Calculated properties

We ran HSE06 on r²SCAN geometries on an O atom (bonded to 2 In, 1 Ga and 1 Zn; 3.13 Å from the defect) at an O vacancy (charge +2; the missing O was bonded to 2 In and 1 Ga; nearest metals Ga at 2.4 Å, In at 2.5 Å, In at 2.5 Å, Ga at 3.0 Å and Zn at 3.1 Å) in amorphous InGaZnO4 (remark: such values missed their lab check; a learned potential made the glass) and found that its quadrupole coupling C_Q of ¹⁷O is -3.68 MHz. When an O atom (in C6H14O3V; bonded to V; accepting an H bond from O) of the adsorbed product of the step O-H* + VO(OiPr)3 → O-VO(OiPr)2* + iPrOH on α-cristobalite SiO$_2$(101) surface with 4.9 single silanol groups per nm² (surface concentration Γ = 0.61 nm⁻²) is calculated with PBEsol ΔSCF on r²SCAN+rVV10 geometries (remark: not checked against measurements; the product may have lower forms), the core-level O 1s binding-energy shift (relative to O bonded to V in gaseous VO(OiPr)3) is 0.39 eV.